DFT results

Crystal; Symmetry; Theory; Result; lab value
Dy2Mg3Ge3; P6_3/mmc; r2SCAN; "theoretical density 5.70 g/cc; energy relative to the most stable decomposition products 40 meV/atom; DOS at EF 0.11 per eV per atom"; -
orthorhombic MnSb2S4; -; r2SCAN+rVV10; "theoretical density 4.53 g/cc; energy relative to the most stable decomposition products 1 meV/atom; cohesive energy per atom 3.59 eV atom⁻¹"; density = 4.512 g/cm³ (single crystal, 295 K, X-ray density, single-crystal X-ray diffraction)
Ra2AuP; R-3m; r2SCAN; "theoretical density 7.11 g/cc; energy relative to the most stable decomposition products 31 meV/atom; cohesive energy per atom 3.36 eV atom⁻¹"; -
Cs2MnBr6; Fm-3m; r2SCAN+U; "theoretical density 4.26 g/cc; energy relative to the most stable decomposition products 39 meV/atom"; -